Computed values

Compound; Space group; System; Theory; Remark; Result
In-Ga-Zn oxide (amorphous, 1:1:4 metal atomic ratio); -; "Ga atom (bonded to 4 O; 2.41 Å from the defect) at interstitial H (charge +1; as a hydroxyl; nearest metals Zn at 2.4 Å, Ga at 2.4 Å, Zn at 2.6 Å, In at 2.7 Å and Ga at 3.3 Å)"; HSE06 on r2SCAN geometries; "such values missed their lab check; a learned potential made the glass; includes a lasting rearrangement of the glass"; ⁷¹Ga quadrupole coupling constant (C_Q) 29.3 MHz
O-deficient, Mg-doped monoclinic Hf0.25Zr0.75O2 (P21/c), 3.12% of cation sites holding Mg and 1.56% of O sites empty for charge neutrality; -; cell and ions relaxed to zero stress, single Zr24Hf7MgO63 SQS cell; r2SCAN+rVV10; -; "mean Bader charge on Mg atoms 1.77 e; mean Bader charge on Zr atoms 2.68 e; mean Bader charge on Hf atoms 2.72 e; mean Bader charge on O atoms -1.35 e"
dissociation of adsorbed (CH3)2NNH2 into adsorbed CH3N(CH2)NH2 and H on Ru(0001) with 1.9 preadsorbed Cp ligands per nm²; -; 1.59 nm² surface supercell; RPBE//rev-vdW-DF2; the reactant is unbound in this method, so this means little; reaction barrier measured from the adsorbed reactant 0.78 eV
Rh; Fm-3m; decohesion at a (111) layer of interstitial hydrogen atoms, H areal density 5.33 nm⁻², i.e. 1 per 3 in-plane primitive cells, uncharged cell, interlayer spacing 2.19 Å at the cut; r2SCAN meta-GGA; r2SCAN probably overstates the clean faces' magnetism; unrelaxed cleavage energy at full separation 3.970 J m⁻²
B-Ta2O5; -; Co_Ta; r2SCAN with HSE06 band edges; "less sure for a partly filled d or f shell; the host's gap is unsure; this method missed its lab check"; "(0/3+) defect level above the top of the valence band 1.02 eV; (0/3+) defect level below the bottom of the conduction band 3.72 eV; (3−/2−) defect level above the top of the valence band 2.75 eV; (3−/2−) defect level below the bottom of the conduction band 1.99 eV"
amorphous Ga-Zn oxide (Ga:Zn = 5:1); -; O atom (bonded to 3 Ga at 1.83 to 1.95 Å) (the 2nd highest in coupling of 3 such), defect-free, quenched sample 4; r2SCAN with semicore states; "such values missed their lab check; a learned potential made the glass"; ¹⁷O NMR quadrupolar coupling parameter C_Q 5.28 MHz
HfZrO4; Pc; nearest-neighbor Sr_Hf–N_O pair, polar orthorhombic phase, Hf and Zr in alternate (001) planes, charge 0, spin 1/2, on the O site with 2 Hf and 1 Zr at a mean 2.11 Å, about C1 symmetry, nucleus: Sr with 7 O at 2.34 to 2.93 Å and 1 N at 2.70 Å, part of the defect, 2.7 Å from the atom with the most spin; DD-PBE0 on HSE06 geometries; -; "nuclear quadrupole coupling constant of ⁸⁷Sr 81.5 MHz; local spin population from Voronoi analysis 0.002 electrons"
a-In-Zn-O (cation ratio In:Zn = 1:5); -; "In atom (bonded to 5 O and 1 H; to 5 O without the defect; 1.88 Å from the defect) at interstitial H (charge -1; as H on metal; nearest metals Zn at 1.6 Å, In at 1.9 Å, Zn at 2.2 Å, Zn at 3.1 Å and In at 3.2 Å)"; r2SCAN meta-GGA; "not checked against measurements; a learned potential made the glass; usually not the lowest form at this charge; includes a lasting rearrangement of the glass; without the cell's charged background, about 0.2 eV higher per unit of positive charge; with the core hole its sign may differ"; "initial-state contribution to the In 1s binding energy shift from the average over In atoms in the defect-free film -0.03 eV; initial-state contribution to the In 1s binding energy shift, referenced to the same atom with no defect present -0.10 eV"
W2N; I41/amd; Co on W's site; r2SCAN meta-GGA; "not checked against measurements; the host's order may not be its lowest; the ideal crystal is unstable in this method"; solution energy of Co relative to bulk Co and bulk W -0.03 eV
W in place of one Al atom in the top plane of the Al-terminated NiAl(100) surface; -; -; rev-vdW-DF2; "this method missed its lab check on pure metals; the clean slab may be magnetic"; W-for-Al substitution energy vs. solid tungsten and aluminum 2.71 eV
adsorbed cyclo-CH(O)CHCH2CH2CHCH on the (100) surface of iridium; -; -; rev-vdW-DF2; -; "d_min(O–Ir), adsorbate O to surface Ir 2.08 Å; d_min(C–Ir), adsorbate C to surface Ir 2.13 Å; O–C bond length in the adsorbate 1.45 Å; d_max(C-C) within the adsorbate 1.54 Å"
Al2O3 on SiO2 (both amorphous); -; "Si atom (bonded to 4 O at 1.58 to 1.65 Å; 3.1 Å from the defect's centre; 6.1 Å into the amorphous SiO2 from the other interface) at an O vacancy (charge +2; 4.8 Å into the amorphous SiO2 from the interface) in a stack"; PBEsol ΔSCF on HSE06 geometries; "atoms' shifts narrowly missed their lab check; one small model of the interface; atoms move off their sites; the frozen core made Si's shifts 12% too large in test molecules"; "Si 2p BE shift (reference: mean peak position inside the amorphous SiO2, defect absent) 1.02 eV; initial-state term of the Si 2p XPS chemical shift, measured from the mean peak position within the amorphous SiO2 layer of the model without the defect 0.99 eV; total minus initial-state Si 2p BE shift, both measured from the mean line inside the amorphous SiO2 with the defect absent 0.03 eV"
SiO2(101) (α-cristobalite, 4.9 single silanols/nm²); -; "reaction O-Ge(OMe)3* + Te(SiMe3)2 → O-Ge(OMe)2(Te(SiMe3))* + SiMe3(OMe) (ligand swap with a co-reactant; following O-H* + Ge(OMe)4 → O-Ge(OMe)3* + MeOH; the grafted Ge is bonded to one O of the surface), 1.63 nm² surface cell"; HSE06-D3(BJ)//r2SCAN+rVV10; -; position of the reacted slab's lowest empty electronic state relative to E_vac after release of any product gas -1.63 eV
Ni2Si; Pnma; Ti impurity, chemical potentials bounded by the elemental phases or spontaneous vacancy formation, competing compounds not considered; r2SCAN meta-GGA; "not checked against measurements; this route is in doubt"; "Ni-rich equilibrium activation enthalpy of interstitial diffusion, with its most stable site as the zero of energy 5.41 eV; Si-rich equilibrium activation enthalpy of interstitial diffusion, with its most stable site as the zero of energy 4.87 eV"
gas-phase abstraction reaction of O atoms with Al(CH3)3 to give Al(CH2)(CH3)2 and OH; -; -; ωB97X-D3(BJ); -; "ΔS‡ for the triplet channel referenced to the isolated reactants (T = 298 K, p = 1 bar) -111.5 J/(mol K); ZPE(TS) − ZPE(separated reactants) for the triplet channel -14.0 kJ/mol"
BN; F-43m; C on B's site next to C on B's site, charge +1, spin 1/2, about Cs symmetry, nucleus: B with 4 N at 1.54 to 1.60 Å, 2.55 Å from the atom with the most spin, mean of 2 alike; DD-PBE0 on HSE06 geometries; -; "isotropic hyperfine parameter a for ¹¹B 5.10 MHz; ¹¹B anisotropic hyperfine constant b (A∥ = a + 2b) 1.20 MHz; ¹¹B quadrupolar coupling constant CQ 0.51 MHz; local spin population from Voronoi analysis 0.009 electrons"
hexagonal La2O3; -; nearest-neighbor Zr_La–F_O pair, charge +1, spin 1/2, on the O site with 6 La at a mean 2.73 Å, about C1 symmetry, nucleus: La with 7 O at 2.31 to 2.80 Å, 3.73 Å from the atom with the most spin; DD-PBE0 on HSE06 geometries; "hardly checked against measurements for such a metal; the isotropic part lacks core polarization"; "isotropic part of the ¹³⁹La hyperfine tensor 50.0 MHz; ¹³⁹La dipolar hyperfine term A_dip (A∥ = A_iso + 2A_dip) -0.98 MHz"
Mo(110) (clean surface); -; "N atom (in C8H24N4Ta; bonded to 2 C and Ta) of the adsorbed product of the step Ta(NMe2)5 → Ta(NMe2)4* + NMe2*, adsorption density 0.89 nm⁻²"; r2SCAN ΔSCF on r2SCAN+rVV10 geometries; "not checked against measurements; the product may have lower forms"; initial-state part of the N 1s shift (relative to N bonded to 2 C and Ta in gaseous Ta(NMe2)5, a mean over 5 such atoms, after adding the adsorbate-free surface's work function) 2.04 eV
near-interfacial V_O defect with one N atom added, a-SiO2 on a-InGaZnO4; -; 2.2 Å deep in a-InGaZnO4, measured from interface 1; TASK; "one site in one model; shallow levels aren't counted; the passivant doesn't stay bonded at the defect; a nearby site is lower; a lower state of another sort isn't counted; includes a wider rearrangement of the stack; a more oxidized form may be more stable"; thermodynamically stable charge state with EF at the valence band maximum of amorphous InGaZnO4 5 e
β-Si3N4; -; nearest-neighbor Si_N–Mg_Si pair, N site surrounded by 3 Si atoms averaging 1.74 Å away, m_tot(q = +3) = 0 μB, m_tot(q = +2) = 1 μB; r2SCAN meta-GGA; "it has rearranged away from the named sites; such energies were too low in their lab check"; "vertical emission energy for radiative electron capture at charge state +3 2.15 eV; vertical optical ionization energy, electron to the conduction band, initial charge state +2 4.13 eV; vertical emission energy for recombination of a valence band hole with the defect in charge state +2 0.86 eV; optical ionization energy (vertical) for hole detrapping from charge +3 2.84 eV"
clean wz-ZnO(10-10) surface; -; ordered monolayer of the amine C10H6F17N (R-NH2 → RNH2*, R = 1H,1H,2H,2H-perfluorodecyl), molecules packed at 2.98 per nm², 1 to a cell; rev-vdW-DF2; -; "number of gauche defects in the tails 0 per cell; avg. no. of bonds to substrate 1 per molecule; N(molecule)–Zn(surface) bond length 2.07 Å"
the reaction Ni(C2H5)Cl* → Ni(C2H4)Cl* + H* on Al-terminated Ni2Al3(10-11); -; -; rev-vdW-DF2; "this method puts whole depositions too far uphill; a bond is so stretched that an adsorbate may be little more than its pieces"; ΔE of reaction with adsorbates at infinite separation -0.12 eV
wurtzite AlN; -; nearest-neighbor O_N–C_N pair, charge +1, spin 1/2, about C1 symmetry, nucleus: N with 4 Al at 1.89 to 1.91 Å, 3.0 Å from the atom with the most spin; PBEsol on HSE06 geometries; -; "isotropic hyperfine parameter A_iso of ¹⁴N 5.36 MHz; axial part b of the ¹⁴N hyperfine interaction (A∥ = a_iso + 2b) 3.96 MHz; CQ(¹⁴N) 0.48 MHz; local spin population from Voronoi analysis 0.077 electrons"
an adatom of F on free-standing monolayer SnSe (puckered); -; -; rev-vdW-DF2; "a carrier spreads over the cell; its spin or shape changed in this method; not checked against measurements"; binding energy of the free neutral atom to the sheet (positive if bound) 3.75 eV
4H-SiC; P6_3mc; nearest-neighbor N_i–S_C pair, 4H polytype, charge 0, spin 1/2, on the hexagonal site of C, about C1 symmetry, nucleus: C with 4 Si at 1.88 to 1.89 Å, 3.58 Å from the atom with the most spin; r2SCAN on HSE06 geometries; this charge is never the stable one; local spin population from Voronoi analysis 0.005 electrons
F at the Al Σ11 (113) symmetric tilt GB with [1-10] tilt axis (fcc); -; one impurity atom per 0.93 nm²; DFT (PBEsol); only its sign in r2SCAN was checked against measurements; change in Griffith work of interfacial separation per solute atom (Rice-Wang, negative if embrittling), solute kept at the site where cleavage finds it -1.06 eV
missing Ge atom close to the Al2O3/Ge(001) heterointerface; -; at a depth of 3.3 Å in the Ge from interface 1, between its upper (001) surface and Al2O3, site bound to 4 Ge; HSE06 hybrid DFT; "one site in one model; includes a wider rearrangement of the stack; the defect moves or rebonds away from this site; its rebonding leaves an atom further out short of a bond; not converged with the cell's size; a charge may be bound only by the small cell; this method missed its lab check"; "E(0/-1) − EV, with EV of Ge 0.39 eV; trap depth below the Ge conduction band, 0/-1 transition 0.28 eV; 0/-1 trap level above the valence band edge of amorphous Al2O3 2.67 eV; energy from the 0/-1 transition level up to the amorphous Al2O3 CBM 2.77 eV"
gas-phase oxygen transfer Ir(C2H4)(acac) + N2O → IrO(C2H4)(acac) + N2; -; acac: acetylacetonate; PBE0-D3(BJ)//ωB97X-D3(BJ); "the same calculation in ωB97M-V missed its lab check on activation energies; spin-contaminated; strong spin-orbit coupling is left out; a far lower saddle may exist"; activation enthalpy at 298 K relative to the separated reactants on the singlet surface -13.7 kJ/mol
baddeleyite-type HfO2; -; nearest-neighbor Sn_Hf–Al_Hf pair, lowest-energy configuration for each charge state; DD-r2SCAN; not checked against measurements; "lowest principal value of the elastic dipole tensor for q = -1, EF = E_VBM (positive = expansive) -17.0 eV; median eigenvalue of Pij for q = -1 and EF = Ev (positive = lattice expansion) -5.7 eV; maximum principal elastic dipole, charge -1, EF − E_VBM = 0 (positive for expansion) 2.6 eV"
diamond (C); -; nearest-neighbor V_C–Be_C pair, charge -3, spin 1/2, about Cs symmetry, nucleus: C with 3 C at 1.49 to 1.52 Å, with the most spin, mean of 2 alike; HSE06 hybrid DFT; -; "¹³C Fermi contact term a 209 MHz; dipolar ¹³C hyperfine coupling constant T (A∥ = a_iso + 2T) 37.3 MHz; local spin population from Voronoi analysis 0.346 electrons; s contribution to the site's PAW-sphere spin magnetisation 0.035 electrons; p contribution to the site's PAW-sphere spin magnetisation 0.207 electrons"
alpha-Al2O3; -; Cu_i, M_tot = 1 μ_B at q = +2, M_tot = 0 μ_B at q = +1; HSE06 hybrid DFT; -; "(+/2+) defect level above the top of the valence band 2.83 eV; (+/2+) defect level below the bottom of the conduction band 5.28 eV"
rutile SnO2; P42/mnm; Al on Sn's site next to Sb on Sn's site, charge +1, spin 1/2, about C1 symmetry, nucleus: Sb with 6 O at 1.99 to 2.02 Å, part of the defect, 4.14 Å from the atom with the most spin; HSE06 hybrid DFT; the isotropic part lacks core polarization; "A(¹²¹Sb) principal value (smallest in magnitude) -4.45 MHz; antimony-121 hyperfine interaction tensor eigenvalue of second-largest magnitude -5.02 MHz; largest-magnitude principal value of the ¹²¹Sb hyperfine tensor -5.40 MHz"